First-principles data

Compound, Space group, Functional, Magnetic moment [μB/atom]
trigonal Ge7Si5, #157, HSE06, 0.0